Calculated properties

According to r²SCAN+rVV10, thallium manganese indium selenide (Tl2Mn2InSe6) in C2/m, #12 has a spontaneous magnetization of 0.29 T and a spin polarization of the density of states at the Fermi level of 92 %.

According to r2SCAN, intermetallic Mg3MnNi2 in Fd-3m, #227 has a spontaneous magnetization of 0.48 T and a spin polarization of the density of states at the Fermi level of -15 %.

According to r²SCAN+rVV10, LaCeSe2S in Cmcm, #63 has a spontaneous magnetization of 0.083 T and a spin polarization of the density of states at the Fermi level of 86 %.

At the r²SCAN+U level, rubidium lead chromium fluoride (RbPbCrF6) in P3, #143 shows a spontaneous magnetization of 0.25 T.